[PBEsol ΔSCF on r2SCAN geometries] monoclinic HfO2 (space group P21/c), Be on Hf's site, charge -2, atom: Hf with 7 O at 2.02 to 2.28 Å and 1 Be at 2.61 Å, 2.6 Å from the defect (remark: such values missed their lab check, which had only other elements; the frozen core may make Hf's shifts 10 to 20% too large): ΔE_B(Hf 4f) relative to the perfect crystal = -0.33 eV
[r2SCAN ΔSCF on HSE06 geometries] monoclinic HfO2(001) on amorphous SiO2, Hf atom (bonded to 6 O at 2.07 to 2.33 Å; 2.0 Å from the defect's centre; 1.4 Å into the monoclinic HfO2 from the interface) at an O vacancy (charge 0; 1.5 Å into the monoclinic HfO2 from the interface) in a stack (remark: atoms' shifts narrowly missed their lab check; one small model of the interface; the frozen core made Hf's shifts 21% too large in test molecules): defect-induced shift in the Hf 4f binding energy of the same atom = -0.51 eV
[LAK ΔSCF on r2SCAN geometries] (010)-oriented monoclinic HfO2 between two (001)-oriented TiN electrodes with O added at an areal density of 3.7 nm⁻², Hf atom (bonded to 6 O at 1.99 to 2.21 Å; bonded to the added O; 3.1 Å into the monoclinic HfO2(010) from the electrode's outer plane) at interstitial O (1.7 Å into the monoclinic HfO2(010) from the electrode's outer plane) in a stack (remark: atoms' shifts narrowly missed their lab check; one small model of the interface; includes a wider rearrangement of the stack; a final state screened by an electron from the metal, up to 1 eV under the poorly screened one; the frozen core made Hf's shifts 21% too large in test molecules): defect-induced shift in the Hf 4f binding energy of the same atom = -0.52 eV
[PBEsol ΔSCF on HSE06 geometries] orthorhombic-phase (100) Hf0.5Zr0.5O2 on top of a-SiO2, Hf atom (bonded to 7 O at 2.04 to 2.23 Å; 6.2 Å from the defect's centre; 4.0 Å into the orthorhombic Hf0.5Zr0.5O2 from the interface) at interstitial H (charge +1; 2.2 Å into the orthorhombic Hf0.5Zr0.5O2 from the interface) in a stack (remark: atoms' shifts narrowly missed their lab check; one small model of the interface; the alloy is an ordered stand-in; the frozen core made Hf's shifts 21% too large in test molecules): core-level Hf 4f binding-energy shift (relative to the mean line inside the orthorhombic Hf0.5Zr0.5O2 without the defect) = 0.03 eV, initial-state part of the Hf 4f shift (relative to the mean line inside the orthorhombic Hf0.5Zr0.5O2 without the defect) = 0.01 eV, total minus initial-state Hf 4f binding-energy shift, both referenced to the average inside orthorhombic Hf0.5Zr0.5O2 without the defect = 0.02 eV